DFT results

crystal; symmetry; functional; result; observed
CaThGe₃; No. 59; r2SCAN; "mass density 6.84 g/cm³; energy above the convex hull of competing phases 28 meV per atom; cohesive energy 4.61 eV atom⁻¹; N(E_F) 0.32 per eV per atom"; -
Ca2OsH6; P-3m1; r2SCAN; "mass density 4.86 g/cm³; cohesive energy 3.48 eV atom⁻¹"; -
FeSi; No. 221; r2SCAN; "mass density 6.87 g/cm³; cohesive energy 4.94 eV atom⁻¹; N(E_F) 0.129 per eV per atom"; FeSi (cubic, P213): density 6.09 g/cm³
NaMgCl₃; No. 148; r²SCAN+rVV10; "mass density 2.29 g/cm³; energy above the convex hull of competing phases 5 meV per atom; cohesive energy 3.57 eV atom⁻¹"; -
Cs₂Pt₂Sn; No. 71; PBE; "mass density 7.58 g/cm³; energy above the convex hull of competing phases 53 meV per atom; cohesive energy 3.34 eV atom⁻¹; N(E_F) 0.57 per eV per atom"; -
BaAuSn; Pnma; r2SCAN; "mass density 8.69 g/cm³; energy above the convex hull of competing phases 59 meV per atom; cohesive energy 3.65 eV atom⁻¹; N(E_F) 0.73 per eV per atom"; -
ScIrSb; No. 62; r2SCAN; "mass density 10.25 g/cm³; energy above the convex hull of competing phases 87 meV per atom; cohesive energy 5.45 eV atom⁻¹; N(E_F) 0.42 per eV per atom"; -
K₅Ir₄Zn₂As₆; No. 139; r²SCAN+rVV10; "mass density 6.75 g/cm³; energy above the convex hull of competing phases 65 meV per atom; cohesive energy 3.80 eV atom⁻¹; N(E_F) 0.34 per eV per atom"; -
Sr₂LuTaO₆; No. 12; r2SCAN; "mass density 7.55 g/cm³; energy above the convex hull of competing phases 5 meV per atom; cohesive energy 6.77 eV atom⁻¹"; -
MgBe₂N₂; No. 164; r2SCAN; "mass density 3.09 g/cm³; energy above the convex hull of competing phases -93 meV per atom; cohesive energy 4.99 eV atom⁻¹"; -
BaCdO₂; No. 62; r2SCAN; "mass density 6.91 g/cm³; energy above the convex hull of competing phases -41 meV per atom; cohesive energy 4.25 eV atom⁻¹"; -
SrZn₂O₃; No. 71; r2SCAN; "mass density 5.99 g/cm³; energy above the convex hull of competing phases 33 meV per atom; cohesive energy 4.27 eV atom⁻¹"; -
TbThAl₄; No. 191; r2SCAN; "mass density 6.29 g/cm³; energy above the convex hull of competing phases 33 meV per atom; N(E_F) 0.31 per eV per atom"; -
Ag3TaTe4; P-43m; r²SCAN+rVV10; "mass density 6.57 g/cm³; energy above the convex hull of competing phases 0 meV per atom; cohesive energy 3.70 eV atom⁻¹"; -
ThCr2Si2-type BaRh₂As₂; No. 139; r²SCAN+rVV10; "mass density 7.77 g/cm³; energy above the convex hull of competing phases -100 meV per atom; cohesive energy 4.94 eV atom⁻¹; N(E_F) 0.62 per eV per atom"; -
NaTaO₃; No. 148; r2SCAN; "mass density 6.54 g/cm³; energy above the convex hull of competing phases 29 meV per atom; cohesive energy 6.36 eV atom⁻¹"; NaTaO3 (Pnma): density 7.127 g/cm³ (single crystal)
SrLaCuO₄; No. 107; r2SCAN; "mass density 6.41 g/cm³; cohesive energy 5.50 eV atom⁻¹"; -
Ca₂PI; No. 166; r²SCAN+rVV10; "mass density 3.38 g/cm³; cohesive energy 4.00 eV atom⁻¹"; -
alpha-Cs₂MoO₄; -; r2SCAN; "mass density 4.35 g/cm³; energy above the convex hull of competing phases -165 meV per atom; cohesive energy 4.91 eV atom⁻¹"; density 4.38 g/cm³ (orthorhombic, 298 K)
Lu₂Pt; No. 62; r2SCAN; "mass density 13.06 g/cm³; energy above the convex hull of competing phases -57 meV per atom; cohesive energy 5.83 eV atom⁻¹; N(E_F) 0.79 per eV per atom"; -
Na₃BaH₅; No. 63; r2SCAN; "mass density 2.44 g/cm³; energy above the convex hull of competing phases 47 meV per atom; cohesive energy 2.24 eV atom⁻¹"; -
ordered Hf₀.₅Zr₀.₅Ge; No. 14; r2SCAN; "mass density 9.33 g/cm³; energy above the convex hull of competing phases 14 meV per atom; cohesive energy 5.75 eV atom⁻¹; N(E_F) 0.16 per eV per atom"; -
ordered Cd₀.₅Zn₀.₅S; No. 122; r²SCAN+rVV10; "mass density 4.57 g/cm³; energy above the convex hull of competing phases 7 meV per atom; cohesive energy 3.16 eV atom⁻¹"; -
Hf₂CuAl₅; No. 123; r2SCAN; "mass density 7.11 g/cm³; energy above the convex hull of competing phases 28 meV per atom; cohesive energy 4.77 eV atom⁻¹; N(E_F) 0.28 per eV per atom"; -
HfTe₃O₈; No. 206; r2SCAN; "mass density 6.25 g/cm³; energy above the convex hull of competing phases -29 meV per atom; cohesive energy 4.76 eV atom⁻¹"; -
VFeSb; F-43m; r2SCAN; "mass density 7.56 g/cm³; energy above the convex hull of competing phases 58 meV per atom; cohesive energy 4.09 eV atom⁻¹; N(E_F) 0.22 per eV per atom"; -
Ag₂GeTe₃; No. 44; r²SCAN+rVV10; "mass density 6.03 g/cm³; energy above the convex hull of competing phases 21 meV per atom; cohesive energy 3.03 eV atom⁻¹; N(E_F) 0.17 per eV per atom"; -
Re₄Al₃Si₅; No. 25; r2SCAN; "mass density 10.06 g/cm³; energy above the convex hull of competing phases 74 meV per atom; cohesive energy 5.72 eV atom⁻¹; N(E_F) 0.20 per eV per atom"; -
ScHfV₂Si₂; No. 107; r2SCAN; "mass density 6.49 g/cm³; energy above the convex hull of competing phases 52 meV per atom; cohesive energy 5.53 eV atom⁻¹; N(E_F) 0.70 per eV per atom"; -
ThNF; No. 166; r²SCAN+rVV10; "mass density 9.03 g/cm³; cohesive energy 7.07 eV atom⁻¹"; -
HgCr2O7; C2; r²SCAN+rVV10; "mass density 4.38 g/cm³; energy above the convex hull of competing phases 34 meV per atom; cohesive energy 4.28 eV atom⁻¹"; -
NaTa3N4; P-3m1; PBE; "mass density 11.34 g/cm³; energy above the convex hull of competing phases 131 meV per atom; cohesive energy 6.71 eV atom⁻¹; N(E_F) 0.05 per eV per atom"; -